Simulation summary

1. MoO₈V₂, freestanding sheet: HSE06 (remark: doubtful) electron affinity χ 6.9 eV
2. hexagonal Fe₃SSe₂ (P6₃/mmc): WC (remark: doubtful: it includes the strain energy of another functional's geometry) energy relative to the P6̄m2 ordering 0.414 meV/atom
3. monoclinic NbTaTi₂W₄ (P2/m), [100] axis strained uniaxially by +1.5%: PBEsol maximum first-shell bond length around titanium 2.812 angstrom, mean strain normal to the load axis -0.536 %
4. rhombohedral AlIn₆P₃Sb₄ (R3m), at p = 1.5 GPa: PET-OMat-S (machine-learned potential) (remark: without LO-TO splitting) top zone-centre optical mode 317 cm⁻¹
5. trigonal S₄SnZr (P3̄m1): PBE+D3(BJ) computed min. direct gap 1.530 eV
6. trigonal Al₂Ge₂Sr (P3̄m1): PBEsol ρ0λ along c 177.9 10⁻¹⁶ Ω m²
7. trigonal ordered Sn₀.₅Si₄.₅C (P3), (0001) biaxial strain, ε = -1%: PET-OMAD-S (machine-learned potential) mean atomic volume 17 Å³/atom
8. monoclinic NbReV₂Zr₂ (C2/m), (010) biaxial strain, ε = +3%: PET-MAD-S 1.6 (machine-learned potential) ΔE vs. the undeformed cell 20.42 meV/atom, average in-plane stress (σxx + σyy)/2 (tensile > 0) 5.796 GPa
9. monoclinic ordered InAs₀.₆₂₅Sb₀.₃₇₅ (Pm), (100) biaxial strain, ε = -1.5%: PBE maximum first-shell bond length around indium 2.868 angstrom, out-of-plane strain ε⊥ for the (100) orientation 1.042 %
10. rhombohedral CoRu (R3̄m): PBE (remark: not the ground state; doubtful) spin polarization P close to the Fermi level -14.24 %, maximum site-projected spin moment 1.099 Bohr magnetons
11. PtIn2 (Fm-3m): PBE N(E) within ~0.2 eV of EF 0.397 states/eV per atom, mean Fermi velocity ⟨vF⟩ 11.03 10⁵ m/s
12. MgSnO3 (Pm-3m): LDA formation energy per atom -1.7 eV atom⁻¹